Task: estimate the r²SCAN shifted to the HSE06 gap+SOC result for TlC3H2Se (P-1).
Answer: refractive index in the long-wavelength limit 2.49, electronic dielectric constant 6.22, refractive index at a wavelength of 589 nm 3.03, long-wavelength birefringence 0.113, birefringence (λ = 589 nm) 0.290 and direct absorption edge (α = 1 μm⁻¹) 1.99 eV